Within LDA, Ga substituting for Sn (Ga_Sn) (next to 3 S and 3 Te) in Sn2S2SeTe (No. 156) (+1% biaxial strain in the (0001) plane (indexed on the ordered cell), 12.5% Ga doping) (remark: doubtful: the average over energy may be far from the value at the Fermi level itself, and can even change the other way) is found to have a DOS within ~0.4 eV of EF of 0.206 states/eV per atom.
Se3S5 (No. 139) was studied in PBEsol, where its DOS within ~0.4 eV of EF equals 0.523 states/eV per atom.
Within PBE, TaWS3Te (No. 156) is found to have a DOS within ~0.4 eV of EF of 0.390 states/eV per atom.
Within PBE, a neutral N vacancy defect (Vac_N) (next to 5 Ta) in TaNbN2 (No. 6) (24 atoms/cell) is found to have a DOS within ~0.4 eV of EF of 0.244 states/eV per atom.
Within LDA, As substituting for Te (As_Te) (site 2 of 6) in InSb3Te6 (No. 160) (1-in-24 replacement) (remark: doubtful) is found to have a DOS within ~0.4 eV of EF of 0.191 states/eV per atom.
O substituting for N (site 2 of 2) in Ti4CN3 (Pmmm) (16.7% O) was studied in PBEsol, where its DOS within ~0.4 eV of EF equals 0.372 states/eV per atom.
Within r²SCAN+SOC, Hf substituting for W (Hf_W) in WMoGe2Si2 (No. 38) (Hf doping level: 25%) is found to have a DOS within ~0.4 eV of EF of 0.218 states/eV per atom.
Within r2SCAN, TaWMo2Si8 (No. 47) is found to have a DOS within ~0.4 eV of EF of 0.203 states/eV per atom.
Within PBE, Mo substituting for Mn (Mo_Mn) in BaMn2Sb2 (No. 139) (Mo doping level: 25%) (remark: not the ground state) is found to have a DOS within ~0.4 eV of EF of 0.684 states/eV per atom, a DOS spin polarization near EF of -22.32 %, a M_tot per cell of 9.915 μ_B and a highest spin moment of any atom of 3.502 μ_B.
Within PBE, Sn substituting for Al (Sn_Al) (next to 6 Al and 8 Ru) in Ru2Al3 (No. 139) (1-in-15 replacement) is found to have a DOS within ~0.4 eV of EF of 0.284 states/eV per atom.
Within PBE, Zn substituting for Al (Zn_Al) in AlCu (No. 166) (1-in-16 replacement) is found to have a DOS within ~0.4 eV of EF of 0.306 states/eV per atom.
Within PBE, Sb substituting for Si in Pt2GeSi (Pmc21) (under +1% of biaxial strain in the (001) plane (on the ordered crystal's own axes), 12.5% Sb) is found to have a DOS within ~0.4 eV of EF of 0.290 states/eV per atom.
Within optB88-vdW, IrPt (No. 166) is found to have a DOS within ~0.4 eV of EF of 1.258 states/eV per atom.
O substituting for N in TaMoN2 (P63/mmc) (25% O) was studied in r²SCAN+rVV10, where its DOS within ~0.4 eV of EF equals 0.258 states/eV per atom.
Ti substituting for Hf (Ti_Hf) in HfMoCN (No. 156) (1-in-9 replacement) was studied in r2SCAN, where its DOS within ~0.4 eV of EF equals 0.378 states/eV per atom.
A neutral Si-on-Ge antisite (Si_Ge) in Si2GeSn (No. 156) (36 atoms/cell) was studied in LDA, where its DOS within ~0.4 eV of EF equals 0.073 states/eV per atom.
HfZr3C4 (No. 65) was studied in r2SCAN, where its DOS within ~0.4 eV of EF equals 0.138 states/eV per atom.
Within LDA, CoPt2NiSi4 (No. 6) is found to have a DOS within ~0.4 eV of EF of 0.268 states/eV per atom.
P substituting for C (P_C) in Ca2Si3C (No. 155) (1-in-4 replacement) was studied in PBE, where its DOS within ~0.4 eV of EF equals 0.312 states/eV per atom.
Within rev-vdW-DF2, Sb substituting for Te in PtTe (R-3m) (1 in 14) is found to have a DOS within ~0.4 eV of EF of 0.469 states/eV per atom.
Within PBE, LaCoSi (No. 129) is found to have a DOS within ~0.4 eV of EF of 0.651 states/eV per atom, a DOS spin polarization near EF of 15.08 % and a highest spin moment of any atom of 0.357 μ_B.
Within r²SCAN+D3(BJ), ZrPt3Si4 (No. 6) is found to have a DOS within ~0.4 eV of EF of 0.415 states/eV per atom.
Within r2SCAN, Sn substituting for Ru (Sn_Ru) in rutile RuO2 (1-in-8 replacement) is found to have a DOS within ~0.4 eV of EF of 0.573 states/eV per atom.
Within PBEsol, a neutral Ta vacancy in HfTaSi2 (R-3m) (28-atom cell) is found to have a DOS within ~0.4 eV of EF of 0.511 states/eV per atom.